r2SCAN gives YSi2 (space group P6/mmm) a mean linear thermal expansion (100 K) of 16.0 ppm/K, a mean linear thermal expansion (200 K) of 21.0 ppm/K, a mean linear thermal expansion (300 K) of 22.0 ppm/K, a mean linear thermal expansion (400 K) of 23.0 ppm/K, a mean linear thermal expansion (500 K) of 23.0 ppm/K and a mean linear thermal expansion (700 K) of 23.0 ppm/K. In the lab, YSi2 (phase not stated) shows a linear thermal expansion coefficient of 7.8 10⁻⁶/K.

r2SCAN+rVV10 predicts that CaSr2BaTe4 (space group #10) (300 K) has a lattice thermal conductivity within one 100 nm grain (a) of 2.9 W/(m K), a lattice thermal conductivity within one 100 nm grain (b) of 3.2 W/(m K) and a lattice thermal conductivity within one 100 nm grain (c) of 2.9 W/(m K).